Computed values

Within r²SCAN, the (001) surface of Mn4NiIr2Ga in I-4m2 is found to have a surface energy γ of 1.97 J m⁻².